Simulation summary

We ran HSE06 (partly with r2SCAN force constants) + T-matrix and Boltzmann transport on Au on Si's site in 3C-SiC (F-43m) (neutral, 3 unpaired electrons) (remark: the same calculation in r2SCAN missed its lab check; leaves out scattering by the defect's spin or reorientation; from a small supercell, whose images affect the defect strongly) and found that its lattice thermal conductivity κL (300 K, 1e17 defects/cm³) is 537 W m⁻¹ K⁻¹, its phonon thermal conductivity at 300 K and a defect density of 1 × 10¹⁸ cm⁻³ is 513 W m⁻¹ K⁻¹, its lattice heat conductivity for 1 × 10¹⁹ defects per cubic centimeter at 300 K is 404 W m⁻¹ K⁻¹ and its κL at 300 K with 1 × 10²⁰ defects/cm³ is 176 W m⁻¹ K⁻¹.

When a lead-on-aluminum substitution in α-Al2O3 (R-3c, #167) (defect charge +1, conc. 1E20 cm-3, w/o free-carrier scattering, directional avg.) is calculated with HSE06 (partly with r2SCAN force constants) + T-matrix and Boltzmann transport (remark: the same calculation in r2SCAN missed its lab check on dopants that give free carriers; the defect's scattering is probably a little low; may not be converged in the phonon mesh), the LTC at 300 K with the defect modelled solely by changes in interatomic force constants is 32.8 W m⁻¹ K⁻¹.

When an arsenic-on-aluminum substitution in wurtzite AlN (neutral defects at 1e20 cm⁻³) is calculated with PBEsol (partly with r2SCAN force constants) + T-matrix and Boltzmann transport (remark: the same calculation in r2SCAN missed its lab check), the κ_lat perpendicular to c at 300 K is 107 W m⁻¹ K⁻¹ and the lattice contribution to the thermal conductivity in the c direction at 300 K is 103 W m⁻¹ K⁻¹.

We ran PBEsol (partly with r2SCAN force constants) + T-matrix and Boltzmann transport on P on Hf's site in monoclinic HfO2 (P21/c) (charge -1, P relaxed off the site, no free-carrier scattering, 1e20 defects/cm³, averaged over directions) (remark: the same calculation in r2SCAN missed its lab check on dopants that give free carriers; the host's anharmonic force constants fit less well than usual) and found that its lattice thermal conductivity κL at 300 K in the mass-only approximation for defect scattering is 12.3 W m⁻¹ K⁻¹.

When the oxygen monovacancy (V_O) in corundum-type Ga2O3 (neutral defects at 1e20 cm⁻³) is calculated with r2SCAN + T-matrix and Boltzmann transport (remark: this method missed its lab check; may not be converged in the phonon mesh; the change in the bonds probably reaches beyond the atoms calculated; a lower structure may have been missed; this charge state may not be the stable one), the κ_lat perpendicular to c at 300 K is 13.3 W m⁻¹ K⁻¹ and the lattice contribution to the thermal conductivity in the c direction at 300 K is 15.1 W m⁻¹ K⁻¹.

We ran r2SCAN + T-matrix and Boltzmann transport on lithium on a lattice site in C (Fd-3m, #227) (1×10^20 uncharged defects per cm³, each with 3 unpaired electrons) (remark: this method missed its lab check; leaves out scattering by the defect's spin or reorientation; rough, as an atom is too loosely held to be harmonic) and found that its lattice thermal conductivity κL at 300 K in the mass-only approximation for defect scattering is 2000 W m⁻¹ K⁻¹ and its LTC at 300 K with the defect modelled solely by changes in interatomic force constants is 592 W m⁻¹ K⁻¹.

We ran HSE06 (partly with r2SCAN force constants) + T-matrix and Boltzmann transport on interstitial O in wurtzite GaN (P63mc) (charge +1, 1 unpaired electron, no free-carrier scattering, 1e20 defects/cm³, averaged over directions) (remark: the same calculation in r2SCAN missed its lab check on dopants that give free carriers; the defect's scattering is probably a little low; leaves out scattering by the defect's spin or reorientation; from a small supercell, whose images affect the defect strongly) and found that its phonon thermal conductivity at 300 K with mean free paths limited to 20 nm by boundary scattering is 16.9 W m⁻¹ K⁻¹, its phonon thermal conductivity at 300 K with mean free paths limited to 100 nm by boundary scattering is 38.3 W m⁻¹ K⁻¹ and its phonon thermal conductivity at 300 K with mean free paths limited to 1000 nm by boundary scattering is 76.7 W m⁻¹ K⁻¹.

When a gallium-on-silicon substitution in beta-Si3N4 (charge state -1, free-carrier scattering neglected, directionally averaged) is calculated with r2SCAN + T-matrix and Boltzmann transport (remark: this method missed its lab check on dopants that give free carriers; the defect's scattering is probably a little low; this method makes the pure crystal's conductivity far too high), the lattice thermal conductivity κL (300 K, 1e17 defects/cm³) is 204 W m⁻¹ K⁻¹, the phonon thermal conductivity at 300 K and a defect density of 1 × 10¹⁸ cm⁻³ is 200 W m⁻¹ K⁻¹, the lattice heat conductivity for 1 × 10¹⁹ defects per cubic centimeter at 300 K is 170 W m⁻¹ K⁻¹, the κL at 300 K with 1 × 10²⁰ defects/cm³ is 93.8 W m⁻¹ K⁻¹ and the phononic thermal conductivity at 300 K with 1 × 10²¹ defects per cubic centimetre is 38.5 W m⁻¹ K⁻¹.

When Cr on Mg's site in MgO (Fm-3m) (charge +1, 3 unpaired electrons, no free-carrier scattering, 1e20 defects/cm³) is calculated with PBEsol (partly with r2SCAN force constants) + T-matrix and Boltzmann transport (remark: the same calculation in r2SCAN missed its lab check on dopants that give free carriers; leaves out scattering by the defect's spin or reorientation), the lattice thermal conductivity κL at 300 K in the mass-only approximation for defect scattering is 47.8 W m⁻¹ K⁻¹.

We ran HSE06 (partly with r2SCAN force constants) + T-matrix and Boltzmann transport on a carbon-on-gallium substitution in zinc-blende GaP (off-centre C configuration with q = -1, phonon–electron scattering omitted) (remark: the same calculation in r2SCAN missed its lab check on dopants that give free carriers; the defect's scattering is probably a little low; from a small supercell, whose images affect the defect strongly) and found that its lattice thermal conductivity κL (300 K, 1e17 defects/cm³) is 114 W m⁻¹ K⁻¹, its phonon thermal conductivity at 300 K and a defect density of 1 × 10¹⁸ cm⁻³ is 110 W m⁻¹ K⁻¹, its lattice heat conductivity for 1 × 10¹⁹ defects per cubic centimeter at 300 K is 88.0 W m⁻¹ K⁻¹, its κL at 300 K with 1 × 10²⁰ defects/cm³ is 42.5 W m⁻¹ K⁻¹ and its phononic thermal conductivity at 300 K with 1 × 10²¹ defects per cubic centimetre is 16.6 W m⁻¹ K⁻¹.

We ran PBEsol (partly with r2SCAN force constants) + T-matrix and Boltzmann transport on a gadolinium-on-indium substitution in cubic InP (F-43m, #216) (neutral defects at 1e20 cm⁻³) (remark: the same calculation in r2SCAN missed its lab check) and found that its phonon thermal conductivity at 300 K with mean free paths limited to 20 nm by boundary scattering is 3.52 W m⁻¹ K⁻¹, its phonon thermal conductivity at 300 K with mean free paths limited to 100 nm by boundary scattering is 7.08 W m⁻¹ K⁻¹ and its phonon thermal conductivity at 300 K with mean free paths limited to 1000 nm by boundary scattering is 12.2 W m⁻¹ K⁻¹.

We ran r2SCAN + T-matrix and Boltzmann transport on a platinum-on-indium substitution in ZnInGaO4 (R3m, #160) (orientationally averaged, ordered configuration, 1×10²⁰ cm⁻³ defects in the +1 charge state, without scattering by free carriers) (remark: this method missed its lab check on dopants that give free carriers; the real, disordered material conducts heat much less well) and found that its lattice thermal conductivity κL at 300 K in the mass-only approximation for defect scattering is 22.4 W m⁻¹ K⁻¹.

We ran PBEsol (partly with r2SCAN force constants) + T-matrix and Boltzmann transport on a zinc-on-boron substitution in cubic BAs (F-43m, #216) (-1 charge state, excluding phonon scattering by free carriers) (remark: the same calculation in r2SCAN missed its lab check on dopants that give free carriers) and found that its lattice thermal conductivity κL (300 K, 1e17 defects/cm³) is 1230 W m⁻¹ K⁻¹, its phonon thermal conductivity at 300 K and a defect density of 1 × 10¹⁸ cm⁻³ is 1070 W m⁻¹ K⁻¹, its lattice heat conductivity for 1 × 10¹⁹ defects per cubic centimeter at 300 K is 532 W m⁻¹ K⁻¹, its κL at 300 K with 1 × 10²⁰ defects/cm³ is 158 W m⁻¹ K⁻¹ and its phononic thermal conductivity at 300 K with 1 × 10²¹ defects per cubic centimetre is 55.4 W m⁻¹ K⁻¹.